Q: What does RPBE on r²SCAN+rVV10 geometries give for single Sc adatom on a free-standing pristine 1H-WS2 monolayer (remark: not checked against measurements; assumes that the spin changes freely)?
A: The through-sheet diffusion barrier from where the atom lands is 4.36 eV.

Task: estimate the r²SCAN+rVV10 result for one Sr adatom on free-standing graphene containing a V3 triple vacancy (remark: not checked against measurements; the saddle is unconfirmed; assumes that the spin changes freely; leaving the opening costs more).
Answer: through-sheet diffusion barrier from where the atom lands 2.76 eV

Task: estimate the r²SCAN+rVV10 result for one Y atom on suspended graphene containing a single C vacancy (remark: not checked against measurements).
Answer: through-sheet diffusion barrier from where the atom lands 5.36 eV

Q: What does r²SCAN+rVV10 give for single Ag atom on suspended h-BN monolayer with a tetravacancy centred on one N whose 6 edge atoms are each terminated by one H (remark: not checked against measurements)?
A: The through-sheet diffusion barrier from where the atom lands is 1.16 eV.

Q: What does HSE06+rVV10 on r²SCAN+rVV10 geometries give for one Au atom on free-standing pristine monolayer 1T-HfSe2 (remark: not checked against measurements)?
A: The through-sheet diffusion barrier from where the atom lands is 1.70 eV and the barrier to cross the sheet from its most stable binding site is 1.73 eV.

Task: estimate the r²SCAN+rVV10 on rev-vdW-DF2 geometries result for Cu adatom on a free-standing 1H-NbS2 monolayer containing a single top-layer S vacancy (remark: not checked against measurements; noisy, as this method makes the sheet falsely magnetic).
Answer: ΔE‡ for downward passage through the sheet, relative to the landing site on the upper face 2.24 eV and through-sheet diffusion barrier from below, starting at the landing site 2.35 eV

Task: estimate the RPBE on r²SCAN+rVV10 geometries result for one Ca atom on free-standing monolayer h-BN with a single N vacancy (remark: not checked against measurements).
Answer: ΔE‡ for downward passage through the sheet, relative to the landing site on the upper face 3.58 eV and through-sheet diffusion barrier from below, starting at the landing site 3.58 eV

Task: estimate the r²SCAN+rVV10 result for one vanadium atom on a suspended hexagonal BN single layer with a four-atom nanopore centred on a missing B site, its three neighbours also missing (remark: not checked against measurements; the atom falls into the opening, which then holds it; leaving the opening costs more).
Answer: through-sheet diffusion barrier from where the atom lands 0.00 eV

Task: estimate the rev-vdW-DF2 on r²SCAN+rVV10 geometries result for Co adatom on free-standing 1L 1H-MoTe2 with one top-face Te atom exchanged for O (remark: not checked against measurements).
Answer: ΔE‡ for downward passage through the sheet, relative to the landing site on the upper face 0.86 eV, through-sheet diffusion barrier from below, starting at the landing site 0.02 eV and barrier to cross the sheet from its most stable binding site 1.07 eV

Task: estimate the r²SCAN+rVV10 result for a single Pd adatom on free-standing monolayer h-BN with one B monovacancy under 6% biaxial tensile strain (remark: not checked against measurements; leaving the opening costs more).
Answer: through-sheet diffusion barrier from where the atom lands 0.57 eV

Q: What does r²SCAN+rVV10 give for one Sb atom on suspended graphene containing a single C vacancy (remark: not checked against measurements)?
A: The through-sheet diffusion barrier from where the atom lands is 5.75 eV.

Task: estimate the HSE06+rVV10 on r²SCAN+rVV10 geometries result for one Co atom on a defect-free, freestanding hexagonal SiO2 bilayer (remark: not checked against measurements).
Answer: through-sheet diffusion barrier from where the atom lands 0.00 eV and barrier to cross the sheet from its most stable binding site 0.06 eV

Q: What does RPBE on r²SCAN+rVV10 geometries give for one Sr atom on free-standing monolayer 1H-WS2 with one W vacancy (remark: not checked against measurements; leaving the opening costs more)?
A: The through-sheet diffusion barrier from where the atom lands is 1.38 eV.

Task: estimate the r²SCAN+rVV10 result for Li adatom on a free-standing 1H-MoS2 monolayer containing a single top-layer S vacancy (remark: not checked against measurements; assumes that the spin changes freely).
Answer: ΔE‡ for downward passage through the sheet, relative to the landing site on the upper face 4.92 eV and through-sheet diffusion barrier from below, starting at the landing site 4.85 eV

Q: What does r²SCAN+rVV10 give for Cs adatom on free-standing 1L 1H-MoS2 with one top-face S atom exchanged for O (remark: not checked against measurements)?
A: The ΔE‡ for downward passage through the sheet, relative to the landing site on the upper face is 13.55 eV and the through-sheet diffusion barrier from below, starting at the landing site is 13.04 eV.

Q: What does HSE06+rVV10 on r²SCAN+rVV10 geometries give for one titanium atom on an unsupported 1T-ZrS2 monolayer with two sulfur vacancies, one on each side, at the closest possible distance (remark: not checked against measurements; the empty opening is metastable)?
A: The through-sheet diffusion barrier from where the atom lands is 1.50 eV and the barrier to cross the sheet from its most stable binding site is 1.54 eV.

Q: What does r²SCAN+rVV10 give for Cu adatom on free-standing graphene with a hexavacancy (one six-membered ring missing) whose 6 rim atoms are replaced by O (remark: not checked against measurements)?
A: The through-sheet diffusion barrier from where the atom lands is 0.43 eV.

Task: estimate the r²SCAN+rVV10 on rev-vdW-DF2 geometries result for Li adatom on a free-standing 1H-TaS2 monolayer containing a single top-layer S vacancy (remark: not checked against measurements; noisy, as this method makes the sheet falsely magnetic).
Answer: ΔE‡ for downward passage through the sheet, relative to the landing site on the upper face 3.86 eV and through-sheet diffusion barrier from below, starting at the landing site 3.61 eV

Task: estimate the RPBE on r²SCAN+rVV10 geometries result for one Au atom on free-standing monolayer 1T-HfS2 with one S vacancy in the upper face (remark: not checked against measurements).
Answer: ΔE‡ for downward passage through the sheet, relative to the landing site on the upper face 3.48 eV and through-sheet diffusion barrier from below, starting at the landing site 1.07 eV

Task: estimate the rev-vdW-DF2 result for Zr adatom on a free-standing 1H-NbS2 monolayer containing a single top-layer S vacancy (remark: not checked against measurements).
Answer: ΔE‡ for downward passage through the sheet, relative to the landing site on the upper face 1.83 eV and through-sheet diffusion barrier from below, starting at the landing site 2.13 eV

Task: estimate the RPBE on r²SCAN+rVV10 geometries result for one Mg atom on free-standing monolayer 1T-HfSe2 with one Se vacancy in the upper face (remark: not checked against measurements; may not be converged).
Answer: ΔE‡ for downward passage through the sheet, relative to the landing site on the upper face 2.40 eV and through-sheet diffusion barrier from below, starting at the landing site 1.59 eV

Q: What does rev-vdW-DF2 on r²SCAN+rVV10 geometries give for Mo single atom + V_S(top) in free-standing 1T-TiS2 monolayer (remark: not checked against measurements; a trap on the path costs more to leave; assumes that the spin changes freely)?
A: The ΔE‡ for downward passage through the sheet, relative to the landing site on the upper face is 0.43 eV and the through-sheet diffusion barrier from below, starting at the landing site is 1.27 eV.

Task: estimate the r²SCAN+rVV10 result for Cd (single atom) / free-standing pristine 1L 1T-ZrS2 (remark: not checked against measurements; may not be converged; assumes that the spin changes freely).
Answer: through-sheet diffusion barrier from where the atom lands 4.01 eV

Task: estimate the r²SCAN+rVV10 result for single Sn atom on freestanding 1H-WSe2 monolayer with two adjacent Se vacancies in the top Se layer (remark: not checked against measurements).
Answer: ΔE‡ for downward passage through the sheet, relative to the landing site on the upper face 5.01 eV and through-sheet diffusion barrier from below, starting at the landing site 2.85 eV